Calculated properties

DD-PBE0 run on O interstitial in low-density amorphous InGaZnO4 (5.24 g/cm³), site with a peroxo group for q = 0, binding Ga (1.89 Å) and Zn (2.11 Å) through one O, Ga (1.93 Å) and Zn (2.18 Å) through the other (remark: a learned potential made the glass; not checked against measurements, and a related check on crystals missed; one site in one model) finished: (0/2−) charge transition level below the CBM = 1.60 eV, (0/2−) charge transition level above the VBM = 2.14 eV